First-principles data

Si2N2O (space group Cmc21), +1% uniaxial strain along [010] by DFT (LDA) → calculated bandgap energy 4.8 eV